Calculated properties

## C28H30O2S2 (P-1), at 4 gigapascals
rVV10 results
remark: doubtful: the cell isn't fully relaxed
hole effective mass (harmonic mean over directions): 1.542 m₀

## C9 Fe3 O9 Te2 (P-1), at 1.5 gigapascals
rMS-RPBEl results
remark: doubtful
hole effective mass (harmonic mean over directions): 5.319 m₀

## C14H4S12 (P-1), (010) in-plane biaxial strain of +1.2%
r²SCAN+D3(BJ) results
hole effective mass (harmonic mean over directions): 1.452 m₀
strain energy per atom: 0.975 meV atom⁻¹
average of the two in-plane principal stresses (tension taken as positive): 0.407 GPa

## Ba2 Pb1 Te3 (P-3m1)
TPSS results
hole effective mass (harmonic mean over directions): 0.584 m₀

## C1 Cl2 F3 I1 (Cmce)
rVV10 results
hole effective mass (harmonic mean over directions): 1.294 m₀

## Ge1 In1 S3 (C2/m), at 0.5 gigapascals
SOGGA results
remark: doubtful
hole effective mass (harmonic mean over directions): 0.751 m₀

## demicheleite-(Cl) (BiSCl) (Pnma)
AM05 results
hole effective mass (harmonic mean over directions): 0.766 m₀

## moganite (silica), -3% [100] uniaxial strain
r²SCAN results
remark: doubtful
hole effective mass (harmonic mean over directions): 3.252 m₀

## C16H16N2S4 (P-1)
HSE06+D3(BJ) results
remark: doubtful
hole effective mass (harmonic mean over directions): 4.788 m₀

## CaSiCl6 (Fm-3m)
PBEsol results
remark: doubtful
hole effective mass (harmonic mean over directions): 1.655 m₀

## Ba1 K1 Sb1 (F-43m)
HSE06 results
remark: doubtful
hole effective mass (harmonic mean over directions): 1.105 m₀

## Ag1 C2 K1 N2 (R-3m), -2% [1-100] uniaxial strain
PBEsol results
remark: doubtful
hole effective mass (harmonic mean over directions): 2.593 m₀

## Ca2CrO3Br (P4/nmm)
MGGAC results
remark: not the ground state
hole effective mass (harmonic mean over directions): 3.520 m₀
largest local magnetic moment (spin contribution): 2.783 Bohr magnetons

## I4 Li2 Mg1 (Cmmm)
AM05 results
remark: doubtful
hole effective mass (harmonic mean over directions): 0.718 m₀

## Cd1 Cu2 S4 Si1 (I-42m)
AK13 results
hole effective mass (harmonic mean over directions): 0.913 m₀
median optical transition energy: 6.314 eV

## gahnite (zinc aluminate)
PBEsol results
remark: doubtful
hole effective mass (harmonic mean over directions): 0.872 m₀

## Li1 O8 P3 (C2/m)
r²SCAN results
hole effective mass (harmonic mean over directions): 1.733 m₀

## O1-nickel dioxide, -0.8% [1-100] uniaxial strain
optB88-vdW results
remark: doubtful: it relaxed to a cell whose proportions differ from the given one's by over 8%
hole effective mass (harmonic mean over directions): 3.350 m₀
strain energy per atom: 0.553 meV atom⁻¹
tension-positive uniaxial stress: -2.432 GPa

## O6 Pb1 Sn1 Ti2 (Amm2), -1.5% [100] uniaxial strain
r²SCAN results
remark: doubtful
hole effective mass (harmonic mean over directions): 0.616 m₀

## Br4 C1 N2 S3 (Pna21), at 1 gigapascals
rVV10 results
remark: doubtful
hole effective mass (harmonic mean over directions): 2.328 m₀

## In1 O3 Sc1 (Pmn21), with the lattice vectors of YScO3
r²SCAN results
remark: doubtful
hole effective mass (harmonic mean over directions): 2.106 m₀

## Ga1 In1 Se3 Te1 Zn1 (P1), +1.2% [100] uniaxial strain
PBEsol+D3(BJ) results
hole effective mass (harmonic mean over directions): 0.282 m₀

## ordered MoSSe0.5Te0.5, isolated sheet, under an in-plane biaxial strain of +1.6%
HSE12s results
remark: doubtful
hole effective mass (harmonic mean over directions): 0.501 m₀

## ZnSe (P42/mnm), +1.5% biaxial strain in the (100) plane
PBEsol results
hole effective mass (harmonic mean over directions): 0.298 m₀
strain energy per atom: 2.164 meV atom⁻¹
average of the two in-plane principal stresses (tension taken as positive): 1.108 GPa
measured: unstrained ZnSe (F-43m): hole mass 0.6 m_e (density-of-states)

## Ba4ZrSn2RuO12 (R-3m)
r²SCAN results
hole effective mass (harmonic mean over directions): 4.288 m₀
largest local magnetic moment (spin contribution): 1.481 Bohr magnetons

## Cu2 Lu1 O2 Sc1 Se2 (P4mm), -4.5% [110] uniaxial strain, lateral dimensions fixed
PBEsol results
hole effective mass (harmonic mean over directions): 0.473 m₀
median optical transition energy: 4.905 eV
strain energy per atom: 20.42 meV atom⁻¹
tension-positive uniaxial stress: -10.15 GPa

## Mg2Hg3ZnS6 (P3m1), at 0.5 GPa
mBJ results
hole effective mass (harmonic mean over directions): 0.566 m₀

## NaCaSb (F-43m)
PBEsol results
hole effective mass (harmonic mean over directions): 1.849 m₀
median optical transition energy: 3.494 eV

## Cl2 F3 Ge1 I1 (Cmce)
LDA results
hole effective mass (harmonic mean over directions): 1.395 m₀

## SrSn2Se3 (Immm)
LDA results
hole effective mass (harmonic mean over directions): 0.147 m₀

## K2 S1 Se1 Te1 Zn2 (Cm)
r²SCAN results
remark: doubtful
hole effective mass (harmonic mean over directions): 0.544 m₀

## silver orthotellurate (R-3)
EV93 results
hole effective mass (harmonic mean over directions): 1.480 m₀